Computed values

Formula & System & Method & Remark & Result \\
\hline
a Si vacancy near the interface of pseudomorphic Si0.5Ge0.5 on Si(001) & 7.7 Å into the Si0.5Ge0.5 from interface 1, at a site bonded to 2 Ge + 2 Si & HSE06 & one site in one model & net magnetic moment (spin only) in charge state 0 0.00 μ_B; smallest Si-Ge spacing across the vacancy for defect charge 0 2.83 angstrom \\
Si adatom on a freestanding 2H-WS$_{2}$ monolayer & - & HSE06 & such sites, shapes and spins missed their lab check & total magnetic moment (spin only) in charge state -1 1 μ_B; Si–S bond length to the nearest neighbor (q = -1) 2.11 angstrom; elevation of the silicon atom above the sheet's outer plane of atoms with charge -1 2.16 angstrom; Bader net charge on silicon in charge state -1 0.40 e \\
Si-O• near SiO$_{2}$/Si(001) (model 4) & z = 7.4 Å into amorphous SiO$_{2}$, with z = 0 at interface 1 & HSE06 & one site in one model & net magnetic moment (spin only) in charge state -1 0.00 μ_B; shortest bond length of the O atom, to Si, charge state -1 1.526 angstrom; IAO-based partial atomic charge on O at total charge -1 -1.04 e \\
O vacancy near the interface of SiO$_{2}$ on both polar faces of 4H-SiC & 0.9 Å deep in amorphous SiO$_{2}$ measured from interface 1, SiO$_{2}$ on the (0001) Si face of 4H-SiC, site bonded to 2 Si atoms & HSE06 & one site in one model & net magnetic moment (spin only) in charge state +1 1 μ_B; d$_{min}$(Si–Si) across the vacancy, q = +1 3.26 angstrom; largest atomic Hirshfeld spin population, on Si, charge state +1 0.38 μ_B \\
free-standing ML β-ZrNCl containing one Cl_Zr point defect & - & HSE06 & the same atoms are lower as another defect; such sites, shapes and spins missed their lab check & total magnetic moment (spin only) in charge state +2 1 μ_B; total magnetic moment (spin only) in charge state +1 0.0 μ_B; total magnetic moment (spin only) in charge state 0 1 μ_B; total magnetic moment (spin only) in charge state -1 0.0 μ_B; total magnetic moment (spin only) in charge state -2 1 μ_B \\
interstitial-type H defect near the boundary of non-crystalline Hf$_{0.5}$Zr$_{0.5}$O$_{2}$ on non-crystalline SiO$_{2}$ & 1.3 Å from interface 1 in a-SiO$_{2}$, bonded to 1 O for q = +1 and to 1 Si for q = -1 & HSE06 & one site in one model & net magnetic moment (spin only) in charge state +1 0.00 μ_B; shortest bond length of the H atom, to O, charge state +1 0.963 angstrom; IAO-based partial atomic charge on H at total charge +1 0.44 e \\
an O vacancy with added 2 F near the interface of amorphous Al2O3 on bixbyite In2O3(001) & 1.2 Å into the amorphous Al2O3 from interface 1 & HSE06 & one site in one model & net magnetic moment (spin only) in charge state 0 0.00 μ_B \\
O vacancy with added N near the amorphous HfO$_{2}$/amorphous InGa$_{3}$Zn$_{2}$O$_{8}$ interface & z = 1.0 Å into amorphous HfO$_{2}$, with z = 0 at interface 1 & HSE06 & one site in one model & net magnetic moment (spin only) in charge state -1 0.00 μ_B; shortest bond length of the N atom, to Hf, charge state -1 2.011 angstrom; IAO-based partial atomic charge on N at total charge -1 -0.92 e \\
lone H adatom on free-standing phosphorene-like (puckered) monolayer GeSe & - & HSE06 & such sites, shapes and spins missed their lab check & total magnetic moment (spin only) in charge state +1 0.0 μ_B; H–Ge bond length to the nearest neighbor (q = +1) 1.52 angstrom; elevation of the hydrogen atom above the sheet's outer plane of atoms with charge +1 0.84 angstrom; Bader net charge on hydrogen in charge state +1 -0.26 e; total magnetic moment (spin only) in charge state 0 1 μ_B; H–Ge bond length to the nearest neighbor (q = 0) 1.55 angstrom \\
O vacancy with added N near the amorphous Al$_{2}$O$_{3}$/amorphous InGaZn$_{4}$O$_{7}$ interface & z = 0.1 Å into amorphous Al$_{2}$O$_{3}$, with z = 0 at interface 1 & HSE06 & one site in one model & net magnetic moment (spin only) in charge state -1 0.00 μ_B; shortest bond length of the N atom, to Al, charge state -1 1.865 angstrom; IAO-based partial atomic charge on N at total charge -1 -1.48 e \\
Bi adatom on a freestanding 2H-MoSe$_{2}$ monolayer & - & HSE06 & such sites, shapes and spins missed their lab check & total magnetic moment (spin only) in charge state +1 2 μ_B; Bi–Se bond length to the nearest neighbor (q = +1) 2.70 angstrom; elevation of the bismuth atom above the sheet's outer plane of atoms with charge +1 2.63 angstrom; Bader net charge on bismuth in charge state +1 0.57 e; total magnetic moment (spin only) in charge state 0 3 μ_B; Bi–Se bond length to the nearest neighbor (q = -1) 3.33 angstrom \\
O vacancy near the interface of monoclinic HfO$_{2}$(001) on amorphous SiO$_{2}$ & 4.6 Å deep in the a-SiO$_{2}$ layer measured from interface 2, bonded to 2 Si & HSE06 & one site in one model & net magnetic moment (spin only) in charge state +1 1 μ_B; d$_{min}$(Si–Si) across the vacancy, q = +1 2.82 angstrom; largest atomic Hirshfeld spin population, on Si, charge state +1 0.29 μ_B \\
interstitial-type H defect near the boundary of non-crystalline ZrO$_{2}$ on non-crystalline Al$_{2}$O$_{3}$ & 2.2 Å from interface 1 in a-Al$_{2}$O$_{3}$, bonded to 1 O for q = +1 and to 1 Al for q = -1 & HSE06 & one site in one model & net magnetic moment (spin only) in charge state +1 0.00 μ_B; shortest bond length of the H atom, to O, charge state +1 1.002 angstrom; IAO-based partial atomic charge on H at total charge +1 0.38 e \\
missing Mo atom next to an adsorbed H atom in unsupported monolayer 2H-MoTe$_{2}$ & - & HSE06 & the same atoms are lower as another defect; such sites, shapes and spins missed their lab check & total magnetic moment (spin only) in charge state +2 1 μ_B; H–Te bond length to the nearest neighbor (q = +2) 1.68 angstrom; elevation of the hydrogen atom above the sheet's outer plane of atoms with charge +2 1.33 angstrom; Bader net charge on hydrogen in charge state +2 -0.21 e; H–Te bond length to the nearest neighbor (q = +1) 1.69 angstrom; elevation of the hydrogen atom above the sheet's outer plane of atoms with charge +1 1.28 angstrom \\
an O vacancy with added N near the interface of amorphous Al2O3 on amorphous InGa3Zn2O8 & 4.9 Å into the amorphous InGa3Zn2O8 from interface 1 & HSE06 & one site in one model & net magnetic moment (spin only) in charge state -1 0.00 μ_B; shortest bond length of the N atom, to Ga, charge state -1 1.887 angstrom; IAO-based partial atomic charge on N at total charge -1 -1.10 e \\
Cl on S's site with added H near the interface of amorphous HfO2 on monolayer MoS2 & interface 1, 1.3 Å deep in the monolayer MoS$_{2}$ & HSE06+D3(BJ) & one site in one model & net magnetic moment (spin only) in charge state +2 0.00 μ_B \\